Calculated properties

Crystal; Symmetry; System; Functional; Remark; Result; observed
LaInF6; Fm-3m; O substituting for F, 1 in 24; WC; -; "total magnetic moment per cell 1 μ_B; maximum spin magnetic moment on a single atom 0.910 μ_B"; -
SrAl2Te4; -; (100) film, about 12 Å thick (on the ordered crystal's own axes), with Se for the outermost Te; DFT (PBEsol); -; valence band maximum below the vacuum level 5.4 eV; -
Ba2InPbP; P21/m; -; DFT (PBEsol); -; cell volume per atom 36 A^3/atom; -
SrPtPoO6; P312; (11-20) surface, 8.1 Å film; DFT (r2SCAN); doubtful: the cell isn't fully relaxed; calculated minimum direct band gap 0.295 eV; -
GaCu3Y2Ge4; P-4m2, #115; neutral Ge antisite on the Cu site (4-fold site), 30-atom supercell; DFT (PBEsol); -; N(E) within ~0.4 eV of EF 0.339 states/eV per atom; -
SiS2 (silicon(IV) sulfide); Pna21, #33; (010) surface plane, 11.6 Å thin film; hybrid DFT (HSE06); -; CBM depth below vacuum 3.7 eV; -
In2CdGeAs4 (100) surface; I-42m, #121; 6.0 Å thin film; DFT (PBEsol); -; valence band maximum below the vacuum level 4.8 eV; -
TaNb2Al; P4/mmm; Mo substituting for Ta, 1 in 8; optB88-vdW; doubtful: it includes the strain energy of another functional's geometry; substitutional energy 0.1 eV; -
SnPO3F; P21/c; sheet, 2 layers; rVV10; -; cleaving energy 0.4 J m-2; -
Mo2IrRh5; Amm2; neutral Rh-on-Ir antisite, 32-atom cell, from the pure elements; MACE-MPA-0 (machine-learned potential); -; defect formation energy 0.1 eV; -
Al2RhRu (110) surface; Fm-3m, #225; 8.4 Å thin film; DFT (PBEsol); -; N(E) within ~0.2 eV of EF 0.557 states/eV per atom; -
AgSr2; C2/m, #12; -; hybrid DFT (HSE06); -; N(E) within ~0.4 eV of EF 0.676 states/eV per atom; -
CuScSrTe3; P21/m, #11; neutral Te vacancy defect (4-fold site), 24-atom supercell; hybrid DFT (HSE06); -; "calculated largest gap near EF 0.999 eV; calculated E_LUMO − E_HOMO 0.999 eV"; -
L12 TiAl3; Pm-3m; Fe substituting for Ti, 1 in 8; PBEsol+DMFT; -; "largest screened d-shell local moment in the paramagnetic phase 1.680 μ_B; maximum instantaneous local moment of a d shell 2.146 μ_B"; -
Ga4Ti2Dy; I4/mmm, #139; -; DFT (PBEsol); -; "cell length a 6.677 Å; unit-cell parameter c 5.382 Å; ρ_calc 7.433 g/cm^3; average nearest-neighbor distance 2.682 Å; mean nearest-neighbour (NN) distance of gallium for a coordination number of 9 2.769 Å"; a = 6.717, c = 5.482 Å (YbMo2Al4 type)
TaNbNi2Al4; Cm; (010) surface, 5.6 Å film; BEEF-vdW; -; N(E) within ~0.2 eV of EF 0.843 states/eV per atom; -
Ag4Ac4O4SeS3; I4mm, #107; -; DFT (r2SCAN); -; formation energy from the elements -2.2 eV atom⁻¹; -
AlAg2; Cm, #8; neutral Ag vacancy defect (site 3 of 4), Al-rich environment, 36 atoms per supercell; MACE-MPA-0 (machine-learned potential); -; defect formation energy 0.5 eV; -
SrPtSb; P-6m2; (11-20) surface, 9.0 Å film; DFT (PBEsol); -; N(E) within ~0.2 eV of EF 0.707 states/eV per atom; -
ZrIrGe; Pnma; -; rev-vdW-DF2; -; formation energy from the elements -0.9 eV atom⁻¹; -
PtNi2Al3; P4/mmm; Ga substituting for Al (14-fold site), 1 in 12; hybrid DFT (HSE06); -; N(E) within ~0.4 eV of EF 0.299 states/eV per atom; -
Rh5Ti4Mg; P4/mmm, #123; -; DFT (PBEsol); -; formation energy from the elements -0.7 eV atom⁻¹; -
1T-tantalum disulphide; P-3m1, #164; Cr-for-Ta substitution, 25% Cr doping; DFT (LDA); -; "N(E) within ~0.4 eV of EF 0.395 states/eV per atom; spin polarization ratio near the Fermi energy -13.47 %; total magnetic moment per cell 2.376 μ_B; maximum spin magnetic moment on a single atom 2.232 μ_B"; -
PdCrP (10-10) surface; P-62m, #189; 5.5 Å thin film; DFT (r2SCAN); -; calculated band-gap energy 0.0 eV; -
Y8SiAs4S3; R-3m; neutral As vacancy (site 1 of 2), 32-atom cell; DFT (r2SCAN); -; N(E) within ~0.4 eV of EF 0.286 states/eV per atom; -
Cd5ZnSe3S3; Pm, #6; -; DFT (r2SCAN); -; directional harmonic mean hole mass ⟨1/mh*⟩⁻¹ 0.314 m_0; -
RhPdZnGa; -; (110) film, about 8 Å thick, with Al for the outermost Ga; hybrid DFT (HSE06); -; calculated band-gap energy 0.0 eV; -
GaHgTeI; P3m1, #156; freestanding sheet, 2-layer; optB88-vdW; doubtful; valence band maximum below the vacuum level 5.0 eV; -
Ti3SiO8; Pm; neutral Ti vacancy (site 1 of 3), 24-atom cell; hybrid DFT (HSE06); -; "calculated E_LUMO − E_HOMO 1.063 eV; total magnetic moment per cell 2 μ_B; maximum spin magnetic moment on a single atom 0.759 μ_B"; -
Bi2Eu3S4F4; I4/mmm, #139; freestanding sheet, 2-layer; BEEF-vdW; -; "N(E) within ~0.2 eV of EF 2.322 states/eV per atom; spin polarization ratio near the Fermi energy 92.68 %; maximum spin magnetic moment on a single atom 6.550 μ_B"; -
Hg2Cs2Br2ICl3; Pm, #6; -; DFT (r2SCAN); -; formation energy from the elements -1.3 eV atom⁻¹; -
Mo2W3S7Se3; Cm, #8; freestanding sheet, number of layers: 1; vdW-DF3-opt2; -; calculated minimum direct band gap 1.681 eV; -